isolated neutral Zr–Sb diatomic system, ΔE = E_pair − ΣE_atom, lowest electronic state identified; scalar-relativistic CCSD(T) (remark: not checked against measurements); interatomic potential at 1.5 Å: 34.70 eV; interatomic potential at 1.6 Å: 23.56 eV; interatomic potential at 2 Å: 2.209 eV; interatomic potential at 2.2 Å: -0.995 eV; interatomic potential at 2.4 Å: -2.335 eV
isolated neutral Mo–Os diatomic system, ΔE = E_pair − ΣE_atom, lowest electronic state identified; scalar-relativistic ωB97M-V (remark: not checked against measurements; lacks spin-orbit coupling, which matters here); interatomic potential at 1.1 Å: 134.9 eV; interatomic potential at 1.2 Å: 80.13 eV; interatomic potential at 1.3 Å: 46.17 eV; interatomic potential at 1.4 Å: 25.43 eV; interatomic potential at 1.5 Å: 12.95 eV; interatomic potential at 1.6 Å: 5.655 eV
isolated neutral B–O diatomic system, ΔE = E_pair − ΣE_atom, lowest electronic state identified; scalar-relativistic PBE0 (remark: not checked against measurements); interatomic potential at 0.05 Å: 8368.1 eV; interatomic potential at 0.07 Å: 5372.0 eV; interatomic potential at 0.1 Å: 3242.3 eV; interatomic potential at 0.125 Å: 2298.1 eV; interatomic potential at 0.15 Å: 1694.8 eV; interatomic potential at 0.2 Å: 994.5 eV
isolated neutral F–Cs diatomic system, ΔE = E_pair − ΣE_atom, lowest electronic state identified; scalar-relativistic MP2 (remark: not checked against measurements); interatomic potential at 0.2 Å: 8868.2 eV; interatomic potential at 0.25 Å: 5461.5 eV; interatomic potential at 0.3 Å: 3617.8 eV; interatomic potential at 0.35 Å: 2525.3 eV; interatomic potential at 0.4 Å: 1803.8 eV; interatomic potential at 0.45 Å: 1304.9 eV